compound & symmetry & system & theory & remark & work function [eV] \\
\hline
(100)-oriented ZrNb$_{2}$C$_{2}$ surface & Immm & 4.8 Å thick & DFT (PBEsol) & - & 3.54 \\
(110)-oriented full-Heusler VCo$_{2}$Ga surface & - & 4.0 Å thick & DFT (r2SCAN) & doubtful & 4.63 \\
Ba2IrNiZn6 & R-3m & (10-10) surface, 7.6 Å film & r2SCAN+rVV10 & - & 2.98 \\
(11$\bar{2}$0)-oriented La$_{2}$Au$_{6}$Al surface & P$\bar{3}$m1 & 9.4 Å thick & WC & - & 4.13 \\
Y5AuTe4 & - & (001) film, about 9 Å thick (on the ordered crystal's own axes), with Sc for the outermost Y & DFT (r2SCAN) & - & 3.34 \\
(110)-oriented HfTa$_{3}$WC$_{5}$ surface & I4mm & 6.7 Å thick & HSE12s & - & 3.52 \\
(0001)-oriented Pd$_{2}$Sn$_{3}$ surface & P6$_{3}$/mmc & 13.0 Å thick & DFT (r2SCAN) & - & 4.04 \\
(001)-oriented Li$_{2}$AuSn$_{2}$ surface & I4$_{1}$/amd & 9.8 Å thick & hybrid DFT (HSE06) & - & 3.98 \\
(100)-oriented AgAl$_{3}$ surface & P4/nmm & 8.6 Å thick & hybrid DFT (HSE06) & - & 3.96 \\
(100)-oriented Ru$_{3}$Ir surface & Imm2 & 5.4 Å thick & DFT (PBEsol) & - & 4.70 \\
(110)-oriented Ag$_{2}$Cu$_{3}$Al surface & P2/m & 9.4 Å thick & DFT (PBEsol) & - & 4.61 \\
Sc2Sb2Se3Te3 & Cm & sheet, 3 layers & DFT (LDA) & doubtful & 4.25 \\